Calculated properties

We ran r2SCAN on trigonal InB₂P₃ (space group P3m1) and found that its density of electronic states g(E) within roughly 0.2 eV on either side of the Fermi level is 0.197 states/eV per atom. When tetragonal Au₂MgCaSi (space group I4̄m2) is calculated with BEEF-vdW, the density of electronic states g(E) within roughly 0.2 eV on either side of the Fermi level is 0.542 states/eV per atom.